First-principles data

r²SCAN+rVV10 gives the band of the symmetric C-H stretch of CH3 bonded to N (6 modes per cell) at the reacting site after the step Zn-O-H* + Hf(NMe2)4 → Zn-O-Hf(NMe2)3* + HNMe2 (earlier: ZnMe2 binds at O-H and loses Me as CH4, then H2O replaces the grafted group's Me with OH, releasing CH4) on hydroxylated (101) face of α-cristobalite SiO<sub>2</sub> with 4.9 OH nm⁻² present as single silanols (computational cell 1.6 nm² in area) (remark: such values missed their lab check in r2SCAN+rVV10; the product may have lower forms) a lowest harmonic frequency in the band of 2929 cm^-1, an upper end of the band's harmonic frequency range of 2964 cm^-1, a harmonic vibrational wavenumber for light polarised along the surface normal of 2942 cm^-1 and a ν̃_harm for in-plane polarised light of 2947 cm^-1.